{"formula": "antiperovskite Mg3AsN", "sg": "Pm-3m", "xc": "r2SCAN meta-GGA", "bulk modulus [GPa]": 95}
{"formula": "rhombohedral Ba₂Mg₁₇", "sg": "R-3m", "xc": "r2SCAN meta-GGA", "volume [Å³ per atom]": 26.6}